First-principles data

According to ωB97M-V//ωB97X-D3(BJ), the gas-phase abstraction Hf(CH3O)4 + H → Hf(CH3O)3(HCHO) + H2 has an Eckart tunnelling correction κ for the highest-energy TS at 100 °C of 3.2, an Eckart tunnelling correction κ for the highest-energy TS at 200 °C of 2, an Eckart tunnelling correction κ for the highest-energy TS at 300 °C of 1.6 and an Eckart tunnelling correction κ for the highest-energy TS at 400 °C of 1.4. At the ωB97M-V//ωB97X-D3(BJ) level, the MoO2Br + SiBrCl3 abstraction channel of the gas-phase MoO2Br2 + SiCl3 reaction shows an Eckart tunnelling correction κ for the highest-energy TS at 100 °C of 1, an Eckart tunnelling correction κ for the highest-energy TS at 200 °C of 1, an Eckart tunnelling correction κ for the highest-energy TS at 300 °C of 1 and an Eckart tunnelling correction κ for the highest-energy TS at 400 °C of 1.